PBEsol gives Hf2Si (I4/mcm) a calculated density of 11.73 g cm⁻³, an energy above the lowest-energy combination of other phases of -67 meV atom⁻¹ and a DOS at the Fermi level of 0.43 per eV per atom. When it is measured, the density is 11.7 g/cm³ (tetragonal, calculated from lattice constants).

r2SCAN gives hexagonal Zr₄InN₃ (P6₃/mmc) a calculated density of 7.36 g cm⁻³, an energy above the lowest-energy combination of other phases of -3 meV atom⁻¹, a cohesive energy of the solid of 6.53 eV/atom and a DOS at the Fermi level of 0.25 per eV per atom.

r2SCAN gives orthorhombic Ga₆Fe₆Sc (Immm) a calculated density of 7.37 g cm⁻³, an energy above the lowest-energy combination of other phases of -24 meV atom⁻¹, a cohesive energy of the solid of 4.05 eV/atom and a DOS at the Fermi level of 0.40 per eV per atom.

r2SCAN+rVV10 predicts that Sr4GeN4 (C2/c) has a calculated density of 4.92 g cm⁻³, an energy above the lowest-energy combination of other phases of 24 meV atom⁻¹ and a cohesive energy of the solid of 4.28 eV/atom.

r2SCAN+U gives Ba3CrO5 (I4/mcm) a calculated density of 5.81 g cm⁻³ and an energy above the lowest-energy combination of other phases of -9 meV atom⁻¹.

r2SCAN gives zinc-blende CoO (F-43m) a calculated density of 5.44 g cm⁻³, an energy above the lowest-energy combination of other phases of 65 meV atom⁻¹ and a cohesive energy of the solid of 4.88 eV/atom. Experiment gives CoO (Fm-3m) a cohesive energy of 937 kJ/mol (heats of formation). Experiment gives CoO (phase not stated) a density of 6.45 g/cm³ (cubic).

r2SCAN+rVV10 predicts that GaSI (Pca21) has a calculated density of 4.18 g cm⁻³, an energy above the lowest-energy combination of other phases of -15 meV atom⁻¹ and a cohesive energy of the solid of 3.23 eV/atom. Experimentally, GaSI (phase not stated) has a density of 3.74 g/cm³.

r2SCAN gives orthorhombic AlBa₂Ge₂ (Ibam) a calculated density of 4.61 g cm⁻³, an energy above the lowest-energy combination of other phases of 37 meV atom⁻¹, a cohesive energy of the solid of 3.68 eV/atom and a DOS at the Fermi level of 0.52 per eV per atom.

r2SCAN predicts that tetragonal Al₃CuAs₂Se₂ (P-4m2) has a calculated density of 4.22 g cm⁻³, an energy above the lowest-energy combination of other phases of 10 meV atom⁻¹ and a cohesive energy of the solid of 3.86 eV/atom.

r2SCAN+rVV10 predicts that stannite CdAg₂GeSe₄ has a calculated density of 5.71 g cm⁻³, an energy above the lowest-energy combination of other phases of 20 meV atom⁻¹ and a cohesive energy of the solid of 3.14 eV/atom.

r2SCAN+rVV10 gives tetragonal BeZnSe₂ (I-42d) a calculated density of 4.93 g cm⁻³, an energy above the lowest-energy combination of other phases of 9 meV atom⁻¹ and a cohesive energy of the solid of 3.62 eV/atom.

r2SCAN predicts that orthorhombic rhodium monoarsenide (Pnma) has a calculated density of 9.46 g cm⁻³, an energy above the lowest-energy combination of other phases of 23 meV atom⁻¹, a cohesive energy of the solid of 4.68 eV/atom and a DOS at the Fermi level of 0.43 per eV per atom. Experiment gives it a density of 9.72 g/cm³ (cherepanovite).

r2SCAN+U gives orthorhombic barium monoferrite (Cmc2₁) a calculated density of 4.77 g cm⁻³ and an energy above the lowest-energy combination of other phases of -24 meV atom⁻¹. Experiment gives it a density of 4.806 g/cm³ (orthorhombic, X-ray density, XRD Rietveld refinement).

r2SCAN+rVV10 gives monoclinic Sn₂Cu₂Sr (C2/m) a calculated density of 6.83 g cm⁻³, an energy above the lowest-energy combination of other phases of 0 meV atom⁻¹, a cohesive energy of the solid of 3.82 eV/atom and a DOS at the Fermi level of 0.37 per eV per atom.

r2SCAN+rVV10 predicts that trigonal ordered GaSe₀.₅S₀.₅ (P-3m1) has a calculated density of 4.51 g cm⁻³, an energy above the lowest-energy combination of other phases of 11 meV atom⁻¹ and a cohesive energy of the solid of 3.67 eV/atom.

r2SCAN gives orthorhombic ZnHf₃O (Cmcm) a calculated density of 12.72 g cm⁻³, an energy above the lowest-energy combination of other phases of 30 meV atom⁻¹, a cohesive energy of the solid of 5.97 eV/atom and a DOS at the Fermi level of 0.50 per eV per atom.